First-principles data

Crystal  Space group  Case  Theory  Remark  Result
Mg₄IrCu₂(0001)  #166  7.0 Å thick layer  LDA  -  calculated band gap E_g 0.0 eV
IrPtGe₄  -  film, in (110) orientation,, ~8 Å thick, outermost Ir replaced by Ru  r2SCAN  -  E_vac − E_F 4.7 eV
SnPt₃Se₈  #164  V_Pt⁰ defect (site 2 of 2), 36 atoms/cell  HSE06+D3(BJ)  -  DOS near E_F (about ±0.4 eV) 0.242 states/eV per atom
CuHgO2  C2/m  (010) surface, 7.5 Å film  r2SCAN  -  magnetic moment per atom 0.1 μB per atom
Sc₅Ru₄Au(110)  #123  4.5 Å thick layer  HSE06  doubtful  DOS near E_F (about ±0.2 eV) 0.484 states/eV per atom
ordered CdS₀.₆Se₀.₄  #44  -  HSE06  -  length of lattice vector a 4.233 Å; b lattice parameter 21.20 Å; lattice parameter c 5.980 Å; D_calc 5.052 g/cc; ⟨d_NN⟩ 2.570 Å; minimum interatomic distance 2.545 Å
TaFeSi(100)  #62  6.1 Å thick layer  r2SCAN+rVV10  doubtful: it includes the strain energy of another functional's geometry  surface energy γ 3.4 J/m^2
Ba2CdPoO6  Fm-3m  F substituting for O, 1 in 24  PBEsol  -  calculated widest band gap in the vicinity of the Fermi level 1.424 eV; calculated energy gap between occupied and unoccupied states 0.000 eV
UPb₂TeO₈(001)  #14  7.9 Å thick layer  PBEsol  -  ionization potential (IP) 6.0 eV
MgPt₇Ge₂Bi₂  #69  Ga_Ge defect, substitution level 1/4  r2SCAN  -  ΔE_sub 0.2 eV
LaAu₆  #15  -  SevenNet-0 (machine-learned potential)  without LO-TO splitting  highest phonon wavenumber at q = 0 (without LO–TO splitting) 149 cm-1
TaW₂S₃Se₃  #8  ultrathin sheet, number of layers: 1  LDA  doubtful  E_vac − E_F 5.4 eV
Zn₂CrAl₃O₈  #166  Al_Zn⁰ defect, 28 atoms/cell  SCAN+rVV10  doubtful: the moment doesn't fit the electron count, so bands are partly filled on this k-mesh  M_tot per cell 5.568 μ_B; maximum local spin moment 3.030 μ_B
Cu₄C₄N₄TeSeS₂  #8  -  r2SCAN+SOC  -  hole effective mass m_h* harmonically averaged over directions 0.573 m₀
BaY₄In₅(110)  #123  5.3 Å thick layer  WC  doubtful  DOS near E_F (about ±0.2 eV) 0.888 states/eV per atom
Ni₄Ga₃Ge  #146  Nᵢ⁰ defect, 32-atom supercell, referenced to the pure elements  r2SCAN+SOC  doubtful: it includes the strain energy of another functional's geometry  energy of formation 3.0 eV
KSrSb(11-20)  #194  11.5 Å thick layer  WC  doubtful: it includes the strain energy of another functional's geometry  surface energy γ 0.5 J/m^2
La₂MnRh₃Sb₄  #115  Sb_Rh⁰ defect (4-fold site), 30-atom supercell, referenced to the pure elements  vdW-DF-C09  doubtful: it includes the strain energy of another functional's geometry  energy of formation 2.2 eV
Ti₄AlSiN₂  #187  V_Al⁰ defect, 32 atoms/cell  r2SCAN  -  DOS near E_F (about ±0.4 eV) 0.530 states/eV per atom
LaRu2SiAs  I4mm  (100) surface, 6.3 Å film  PBEsol  -  DOS near E_F (about ±0.2 eV) 0.832 states/eV per atom
Ta₅Ga₂C₃  #166  -  PBEsol  -  DOS near E_F (about ±0.4 eV) 0.279 states/eV per atom; isotropic shear modulus μ (Hill approximation) 144.4 GPa; modulus of elasticity (Hill average) 358.5 GPa; C11 420.8 GPa; C12 126.8 GPa; C13 157.3 GPa
CaRh₂  #227  -  optB88-vdW  -  DOS near E_F (about ±0.4 eV) 1.101 states/eV per atom
Pt7Ag2  P-31m  -  WC  -  DOS near E_F (about ±0.2 eV) 1.187 states/eV per atom
TaPtCuZn(110)  #216  13.0 Å thick layer  r2SCAN+D3(BJ)-ATM+SOC  -  calculated band gap E_g 0.0 eV